crystal & system & functional & remark & Al 2p3/2 BE shift from the substrate signal [eV] \\
\hline
non-crystalline Al$_{2}$O$_{3}$ carrying 7.2 OH per nm² of surface & surface Al atom (bonded to 5 O, and to Cl of the adsorbate; 2.0 Å below the adsorbate-free surface's top heavy atom) beside intact adsorbed ZrCl4, surface coverage 0.90 nm⁻² & HSE06 ΔSCF on r²SCAN+rVV10 geometries & its lab check passed, but had no case like this; one small patch, and a learned potential made the glass; the surface is metastable, as it has a lower form; a bond of the surface opens & 0.59 \\